{"compound": "InS", "space_group": "P6_3/mmc", "system": "started as wurtzite", "method": "PET-OMAD-S (machine-learned potential)", "remark": "doubtful: it includes the strain energy of another functional's geometry", "heat of formation [eV/atom]": -0.34, "lab value": "InS (Pnnm): formation enthalpy = -33 kcal/mol (298 K)"}
{"compound": "Fe2SSe", "space_group": "C222", "method": "PBE", "heat of formation [eV/atom]": -0.20}
{"compound": "MoHfN", "space_group": "Pm", "method": "PBEsol", "heat of formation [eV/atom]": -0.98}
{"compound": "Zn6S5Te", "space_group": "P3m1", "method": "PBEsol", "heat of formation [eV/atom]": -0.70}
{"compound": "TiSiN2O", "space_group": "Cc", "method": "LDA", "remark": "doubtful: it includes the strain energy of another functional's geometry", "heat of formation [eV/atom]": -2.00}
{"compound": "CdLiO2", "space_group": "R-3m", "method": "SevenNet-l3i5 (machine-learned potential)", "heat of formation [eV/atom]": -1.04}
{"compound": "B2Al3AsSb4", "space_group": "Imm2", "method": "PBE", "heat of formation [eV/atom]": 0.19}
{"compound": "Hf3Nb2Al3", "space_group": "P63/mcm", "method": "PBE", "remark": "doubtful: it includes the strain energy of another functional's geometry", "heat of formation [eV/atom]": -0.34}
{"compound": "AlGaInSb3", "space_group": "P3m1", "method": "PBE", "heat of formation [eV/atom]": -0.14}
{"compound": "SnGa7", "space_group": "R3", "method": "r2SCAN", "heat of formation [eV/atom]": 0.13}
{"compound": "Pb3La3TlGa2", "space_group": "P3", "method": "WC", "remark": "doubtful: it includes the strain energy of another functional's geometry", "heat of formation [eV/atom]": -0.45}
{"compound": "Ti2WZrN4", "space_group": "P-3m1", "method": "PBE", "heat of formation [eV/atom]": -1.16}
{"compound": "VRb4O4", "space_group": "P-1", "method": "PBE+U", "heat of formation [eV/atom]": -1.96}
{"compound": "PbAgLi2", "space_group": "F-43m", "method": "PBEsol", "heat of formation [eV/atom]": -0.30}
{"compound": "Sc3B5Sb8", "space_group": "P3m1", "method": "PET-OMAD-S (machine-learned potential)", "remark": "doubtful: it includes the strain energy of another functional's geometry", "heat of formation [eV/atom]": 0.20}
{"compound": "Sn2ZnNa6", "space_group": "C2/m", "method": "LDA", "heat of formation [eV/atom]": -0.18}
{"compound": "CrGeO4", "space_group": "Cmmm", "method": "PBE", "heat of formation [eV/atom]": -1.72}
{"compound": "Hf3WO8", "space_group": "P2/m", "method": "revTPSS", "remark": "doubtful: it includes the strain energy of another functional's geometry", "heat of formation [eV/atom]": -2.96}
{"compound": "Si3C2Ge", "space_group": "P3m1", "method": "MS2", "remark": "doubtful: it includes the strain energy of another functional's geometry", "heat of formation [eV/atom]": 0.21}
{"compound": "Ga4SbAs3", "space_group": "P-43m", "method": "PBE", "heat of formation [eV/atom]": -0.28}
{"compound": "FeCo2Ni4Zn", "space_group": "Pmm2", "method": "MACE-MPA-0 (machine-learned potential)", "heat of formation [eV/atom]": -0.05}
{"compound": "AlGaAg2O4", "space_group": "P-3m1", "method": "PBEsol", "heat of formation [eV/atom]": -1.69}
{"compound": "Co6MoW", "space_group": "P4/mmm", "method": "RPBE", "remark": "doubtful: it includes the strain energy of another functional's geometry", "heat of formation [eV/atom]": 0.01}
{"compound": "WTiSi4", "space_group": "Amm2", "method": "MACE-MPA-0 (machine-learned potential)", "remark": "doubtful: it relaxed to a cell whose proportions differ from the given one's by over 8%", "heat of formation [eV/atom]": -0.29}